DFT results

ZrO2 in the antipolar Pbca phase with Nb substituting on 12.5% of cation sites and cation vacancies on 3.12% of cation sites compensating the charge, relaxed lattice parameters and positions (zero stress), one Zr27Nb4O64 SQS, no configurational averaging
functional: LDA
remark: not checked against measurements
E − E_Pca2_1: -16.9 meV per formula unit

cation–anion co-doped tetragonal Hf0.5Zr0.5O2 (P42/nmc) with Al on 12.5% of cation sites and F on 6.25% of anion sites, relaxed lattice parameters and positions (zero stress), one Hf14Zr14Al4O60F4 SQS, no configurational averaging
functional: PBEsol
remark: the same calculation in r2SCAN+rVV10 missed its lab check; a more distorted form of the stress-free polar phase is lower; the tetragonal cell is distorted, and is tetragonal only on average
E − E_Pca2_1: -20.8 meV per formula unit

cation–anion co-doped tetragonal HfO2 (P42/nmc) with V on 12.5% of cation sites and N on 6.25% of anion sites, relaxed lattice parameters and positions (zero stress), one Hf28V4O60N4 SQS, no configurational averaging
functional: PBEsol
remark: the same calculation in r2SCAN+rVV10 missed its lab check; the tetragonal cell is distorted, and is tetragonal only on average
E − E_Pca2_1: 5.2 meV per formula unit

antipolar Pbca-Hf0.5Zr0.5O2 with 3.12% of the host cations replaced by lutetium and 3.12% by tantalum, relaxed lattice parameters and positions (zero stress), one Hf15Zr15LuTaO64 SQS, no configurational averaging
functional: LDA
remark: not checked against measurements
E − E_Pca2_1: -16.3 meV per formula unit